DFT results

Task: estimate the r2SCAN meta-GGA result for a TlCs(0 1 0) slab in Fddd (TlCs-terminated, with Cs4Tl4 beneath).
Answer: work function 2.03 eV